First-principles data

gas-phase dissociative electron attachment e⁻ + CuCl(NCMe) → Cu(NCMe) + Cl⁻, NCMe: acetonitrile | PBE0-D3(BJ)//ωB97X-D3(BJ) (remark: not checked against measurements) | thermochemical threshold energy at 0 K: 1.52 eV